MgMoN2 (P63/mmc); HSE06 hybrid DFT; computed band-gap energy 1.3 eV
AsMnMo, (110) thin film, film thickness ~8 Å, plane indexed on the ordered lattice; r2SCAN meta-GGA (remark: doubtful); electron work function 4.3 eV
orthorhombic As4La5P (Immm, no. 71), (100) surface, t_film = 4.3 Å; HSE03+SOC; computed band-gap energy 1.3 eV
monoclinic Fe7MnNi2Pd6 (C2, no. 5); DFT (PBEsol); electronic density of states near the Fermi level (within about 0.4 eV) 0.828 states/eV per atom; spin polarization around the Fermi energy -42.22 %; maximum spin magnetic moment on a single atom 3.304 μ_B